| crystal | symmetry | system | theory | near-Fermi-level density of states (DOS, window half-width ≈ 0.2 eV) [states/eV per atom] |
|---|---|---|---|---|
| YGe₃ | Cmcm | (1 0 0) surface plane, 6.0-Å-thick slab | PBEsol | 0.647 |
| L12 Pt3In | Pm-3m | (311) surface, 7.2 Å film | PBEsol | 0.837 |